r²SCAN gives an O atom (bonded to 2 In and 1 Ga; 3.86 Å from the defect) at interstitial H (charge +1; as a hydroxyl; nearest metals In at 2.6 Å, In at 2.7 Å, Ga at 3.0 Å, Ga at 3.0 Å and Zn at 3.4 Å) in amorphous form of InGaZnO4 (remark: not checked against measurements; a learned potential made the glass; without the cell's charged background, about 0.2 eV higher per unit of positive charge; with the core hole its sign may differ) an initial-state O 1s core-level binding energy shift relative to the O average in the defect-free film of -0.07 eV and an initial-state contribution to the O 1s binding energy shift, referenced to the same atom with no defect present of 0.00 eV.